Calculated properties

CuScTiBSe2 (P3m1, no. 156)
functional: r2SCAN
magnetic moment: 0.00 μB/atom

MgAl2SiN4 (Pmn21)
functional: r2SCAN
r2SCAN electronic dielectric constant: 4.14

TaTiTe<sub>4</sub> (P2/m)
functional: r2SCAN+D4
shear modulus: 21 GPa
Young's modulus E: 50 GPa

VMn<sub>3</sub>S<sub>4</sub> (Pm-3m), temperature: 300
functional: r2SCAN+rVV10
4-phonon to total scattering rate ratio for heat-carrying modes (phonon BTE, r2SCAN, 300 K): 19.0 %
thermal-conductivity-weighted median phonon mean free path at 300 K from r2SCAN BTE calculations: 158.0 nm

Pd<sub>2</sub>BaSb<sub>2</sub> (112) (P4/nmm)
functional: r2SCAN
surface energy σ: 0.63 J/m2

Cs<sub>2</sub>PtC<sub>18</sub>H<sub>18</sub>Br<sub>6</sub> (P-3m1)
functional: r2SCAN+rVV10
V/N: 12.2 A^3/atom

LaScPd2Bi2 (R3m), temperature: 300, bands: hse06, doping: 20
functional: Boltzmann transport with scattering in proportion to the density of states (r2SCAN's bands fitted to HSE06's, with spin-orbit coupling)
thermopower at 300 K for electron doping of 10²⁰ cm⁻³ in the DOS scattering model: -185 uV/K
Seebeck coefficient at 300 K and a hole concentration of 10²⁰ cm⁻³ (scattering rate proportional to the DOS): 35 uV/K

NbNa<sub>4</sub>O<sub>4</sub> (P2/c)
functional: r2SCAN
shear modulus: 17 GPa
Young's modulus E: 47 GPa

TaSn<sub>2</sub>Pb<sub>4</sub>AsO<sub>13</sub> (P2<sub>1</sub>)
functional: r2SCAN
density: 8.83 g cm⁻³
signed distance to the hull of all other phases (positive above): 39 meV/atom
cohesive energy E<sub>c</sub>: 4.92 eV atom⁻¹

GeNb2Te4 (P-1)
functional: r2SCAN+rVV10
magnetic moment: 0.00 μB/atom

Hf<sub>3</sub>Ca<sub>2</sub>O<sub>8</sub> (31-1) (C2/m)
functional: r2SCAN
surface energy σ: 0.98 J/m2

TiSeS (P-3m1)
functional: r2SCAN+rVV10
shear modulus: 26 GPa
Young's modulus E: 63 GPa